Simulation summary

1. HoCsS2 (R-3m): r2SCAN and r2SCAN+rVV10 high-frequency dielectric constant 4.67, lattice contribution to the static dielectric constant 6.89, refractive index 2.16, birefringence δ 0.130, reflectivity below the band gap 0.135, electronic polarizability 14.8 Å³ per formula unit